Computed values

GaI2 (space group C2), neutral I vacancy (site 2 of 2), 48-atom cell
functional: r²SCAN
total magnetic moment per cell: 1 Bohr magnetons
largest atomic spin magnetic moment: 0.291 Bohr magnetons

CdAl4As4Se (space group R3m, #160), As-site Ge (site 1 of 4), substitution level 1/16
functional: LDA
remark: doubtful: the moment doesn't fit the electron count, so bands are partly filled on this k-mesh
total magnetic moment per cell: 0.556 Bohr magnetons
largest atomic spin magnetic moment: 0.223 Bohr magnetons

4H-SnS2 (space group P63mc), Cr substituting for Sn, 1 in 8
functional: LDA
remark: doubtful: the moment doesn't fit the electron count, so bands are partly filled on this k-mesh
total magnetic moment per cell: 2.439 Bohr magnetons
largest atomic spin magnetic moment: 2.496 Bohr magnetons

pyrite platinum pernitride, N-site Ge, substitution level 1/16
functional: optB86b-vdW
remark: doubtful
total magnetic moment per cell: 0.300 Bohr magnetons
largest atomic spin magnetic moment: 0.083 Bohr magnetons

Ga5AlN5As (space group P3, #143), neutral N-site vacancy (site 3 of 3), 36-atom simulation cell
functional: r²SCAN+rVV10
total magnetic moment per cell: 1.001 Bohr magnetons
largest atomic spin magnetic moment: 0.243 Bohr magnetons

Ca4IrO6 (space group R-3c), Ag substituting for Ca (8-fold site), 1 in 16
functional: GGA-PBEsol
total magnetic moment per cell: 5 Bohr magnetons
largest atomic spin magnetic moment: 0.579 Bohr magnetons

AgNi2GaF8 (space group Cmmm, #65), neutral Ag antisite on the Ni site, 24-atom simulation cell
functional: r²SCAN+rVV10
remark: doubtful: the moment doesn't fit the electron count, so bands are partly filled on this k-mesh
total magnetic moment per cell: 6.118 Bohr magnetons
largest atomic spin magnetic moment: 1.774 Bohr magnetons

LiLuSTe (space group P3m1, #156), Te-site Cl, substitution level 1/9
functional: vdW-DF-cx
remark: doubtful
total magnetic moment per cell: 0.011 Bohr magnetons
largest atomic spin magnetic moment: 0.001 Bohr magnetons

In5Ga2PSb6 (space group Cm), neutral Ga vacancy (site 1 of 2), 42-atom cell
functional: r²SCAN
remark: doubtful: the moment doesn't fit the electron count, so bands are partly filled on this k-mesh
total magnetic moment per cell: 0.795 Bohr magnetons
largest atomic spin magnetic moment: 0.138 Bohr magnetons

tetragonal SrTiO3 (space group I4/mcm), Ba substituting for Ti, 1 in 8
functional: rVV10
total magnetic moment per cell: 1.996 Bohr magnetons
largest atomic spin magnetic moment: 0.245 Bohr magnetons

cobalt(II) sulfide (CoS) (space group P-3m1, #164), Co-site Bi, substitution level 1/18
functional: HSE
total magnetic moment per cell: 34 Bohr magnetons
largest atomic spin magnetic moment: 2.481 Bohr magnetons

ordered Cd0.25Hg0.5Zn0.25S (space group I-42m, #121), S-site Sb, substitution level 1/16
functional: GGA-PBEsol
remark: doubtful
total magnetic moment per cell: 0.276 Bohr magnetons
largest atomic spin magnetic moment: 0.063 Bohr magnetons